Ta-Nb-Fe compound Ta3Nb3Fe7 (space group R3m)
functional: PBEsol
magnetic moment: 0.58 μB per atom

chromic fluoride (space group R-3c), Co at the Cr position (Co_Cr), 1 in 8
functional: PBEsol
remark: doubtful
M_tot per cell: 21 μB

GaAlNP (space group R3m), (11-20) surface plane, 8.7 Å film
functional: PBE
electron affinity: 4.37 eV

ordered Hf0.5Ti0.5VO4 (space group P1)
functional: AM05
remark: doubtful: it includes the strain energy of another functional's geometry
alloy formation enthalpy from the Pc parent compounds HfVO4 and TiVO4: 18.32 meV atom⁻¹

hafnium titanium carbide (HfTi2C3) (space group P-3m1), neutral O in an interstitial position (O_i), 24-atom cell
functional: SCAN
DOS within ~0.4 eV of E_F: 0.150 states/eV per atom

titanium nickel platinum silicide (Ti2NiPtSi2) (space group P-4m2)
functional: PBE
electron effective mass: 1.04 m₀

Ga2Se2S (space group P1), As substituting for Se (site 1 of 4), 8.33% As
functional: LDA
remark: doubtful
M_tot per cell: 0.000 μB
maximum spin magnetic moment on a single atom: 0.000 μB

GeBi2S2Te2 (space group R3m), isolated sheet, 1 layer
functional: PBE
calculated minimum vertical band gap: 1.081 eV

Mg2AlIn (space group P2/m), neutral Al vacancy, 32-atom cell, from the pure elements
functional: r2SCAN
formation energy E_f: 0.39 eV

half-Heusler ZrPdSn, In at the Sn position (In_Sn), 1 in 8
functional: AM05
remark: doubtful: it includes the strain energy of another functional's geometry
energy of substitution: 1.10 eV

magnesium cadmium selenide (MgCd2Se3) (space group P63mc), (10-10) surface plane, 7.5 Å film
functional: PBE
mean nearest-neighbour (NN) spacing: 2.579 Å
slab thickness between the outermost nuclei: 5.632 Å
shortest interatomic contact: 2.491 Å

Hf5C2N3 (space group R-3m)
functional: PET-OMAD-S (machine-learned potential)
lowest q = 0 optical phonon frequency ν_opt (minus sign if imaginary): 78.12 cm⁻¹